## (010)-oriented β-Ga2O3 with a hydroxylated surface (terminal OH: 5.8 × 10¹⁴ cm⁻², bridging OH: 5.8 × 10¹⁴ cm⁻²), Ga atom (in C4H10Ga; bonded to 2 C, and to 2 O of the surface) of the adsorbed product of the step O-H* + GaEt3 → O-GaEt2* + C2H6, coverage 0.73 per nm²
r2SCAN ΔSCF on r2SCAN+rVV10 geometries results
remark: not checked against measurements; the product may have lower forms
Ga 2p3/2 core-level binding-energy shift relative to Ga bonded to 3 C in gaseous GaEt3: -0.75 eV
initial-state part of the Ga 2p3/2 shift (relative to Ga bonded to 3 C in gaseous GaEt3): 0.08 eV
final-state (screening) part of the Ga 2p3/2 shift (relative to Ga bonded to 3 C in gaseous GaEt3): -0.83 eV